Simulation summary

HSE06-D3(BJ)//r²SCAN+rVV10 run on amorphous Si3N4 film surface with NH2 and NH site densities of 4.3 and 4.3 nm⁻², respectively, (ethylcyclopentadienyl)(pyrrolyl)ruthenium adsorbed on a full inhibitor layer of acetic acid (bound by AcOH + NH2* → C2H3O2* + NH3; 4.3 per nm²), less one molecule per cell,, surface cell area 1.16 nm² (remark: not checked against measurements; one patch of a glass that a learned potential made; the slab has a lower form) finished: adsorption energy for molecular (undissociated) adsorption, negative if favorable = -1.07 eV
ωB97M-V//r²SCAN+rVV10 run on amorphous SiO2 with 4.1 OH per 100 Å² of surface, (cyclopentadienyl)indium adsorbed on a full inhibitor layer of (dimethylamino)trimethylsilane (bound by SiMe3(NMe2) + H* → SiC3H9* + C2H7N; 2.8 per nm²), less one molecule per cell,, surface cell area 1.45 nm² (remark: not checked against measurements; one patch of a glass that a learned potential made; the slab has a lower form) finished: adsorption energy for molecular (undissociated) adsorption, negative if favorable = -0.67 eV
optB88-vdW//r²SCAN+rVV10 run on pristine W(110), MoOCl4 adsorbed on a full inhibitor layer of trimethoxy(propyl)silane (bound by Si(nPr)(OMe)3 → SiC5H13O2* + CH2O* + ½ H2; 2.0 per nm²), less one molecule per cell,, surface cell area 1.48 nm² (remark: not checked against measurements; the reference layer relaxed to a lower form) finished: adsorption energy for molecular (undissociated) adsorption, negative if favorable = -5.88 eV
optB88-vdW//r²SCAN+rVV10 run on pristine Ru(0001), HfCl4 adsorbed on a full inhibitor layer of butanoic acid (bound by nPrCOOH → C4H7O2* + ½ H2; 6.3 per nm²), surface cell area 1.57 nm² (remark: not checked against measurements) finished: adsorption energy for molecular (undissociated) adsorption, negative if favorable = -0.46 eV